First-principles data

We ran rev-vdW-DF2 on the band of the Si-O stretch of OH bonded to Si (the 3rd highest in wavenumber of 3 such; one mode per cell) at the reacting site before the step O-H* + O-SiMe2(NMe2)* → (O)2SiMe2* + HNMe2 (earlier: SiMe2(NMe2)2 binds at O-H and loses NMe2 as HNMe2) on OH-terminated amorphous SiO2 (4.1 OH nm⁻²) (cell area 1.5 nm²) (remark: not checked against measurements; one small patch, and a learned potential made the glass) and found that its out-of-plane IR intensity per cell is 8.8 km/mol.